(-111) surface of monoclinic HfO2, originally clean, then dosed with 6.9 HBr per nm², recoil ejection of HBr from the surface, HBr kicked as a whole along the outward surface normal, no covalent bonds to the surface, Br outermost, 1.31 nm² cell, 0 K
functional: r²SCAN
r(Br–H) within the group, before the kick: 1.46 Å
H-Br distance at its nearest contact with the surface (before the kick): 2.22 Å
total Bader charge of the group before recoil: -0.04 e
q(Br) of the kicked atom (Bader partitioning, before recoil): -0.26 e